According to LAK, SnRbCsF$_{6}$ [P3m1] (remark: doubtful: it includes the strain energy of another functional's geometry) has a heat of formation of -3.12 eV per atom.
According to PW91, BiNb [I4$_{1}$md] has a heat of formation of 0.27 eV per atom.
At the revPBE level, ZrCu [Pm-3m] shows a heat of formation of -0.07 eV per atom.
At the LDA level, PbGeCO [P3m1] (remark: doubtful: it includes the strain energy of another functional's geometry) shows a heat of formation of -0.10 eV per atom.
At the LDA level, TaSnTe4 [P-6m2] (remark: doubtful: it includes the strain energy of another functional's geometry) shows a heat of formation of -0.10 eV per atom.
At the SevenNet-l3i5+D3(BJ) (machine-learned potential) level, SnHfO$_{4}$ [P-4m2] shows a heat of formation of -2.59 eV per atom.
At the r²SCAN level, SnRuPb$_{2}$O$_{6}$ [P4/mmm] (remark: doubtful: it includes the strain energy of another functional's geometry) shows a heat of formation of -1.30 eV per atom.
At the PBEsol level, tungsten mononitride [P6$_{3}$mc] shows a heat of formation of -0.21 eV per atom. Experimentally, WN (δ, WC-type, P-6m2) has a formation enthalpy of -24.5 kJ/mol (298 K).
At the SevenNet-l3i5 (machine-learned potential) level, MnCoPtNi [Pmmm] shows a heat of formation of -0.14 eV per atom.
At the LDA level, zinc selenide [P6$_{3}$/mmc] shows a heat of formation of -0.39 eV per atom. In the lab, ZnSe (α, F-43m) shows a formation enthalpy of -170.5 kJ/mol, or -0.8836 eV/atom (298.15 K, third-law evaluation, transpiration vapour pressure).
According to PET-OMat-S (machine-learned potential), Ti$_{2}$CaS$_{4}$ [P2/m] has a heat of formation of -1.58 eV per atom.
According to MACE-MPA-0 (machine-learned potential), VMoSe$_{4}$ [Cmmm] has a heat of formation of -0.40 eV per atom.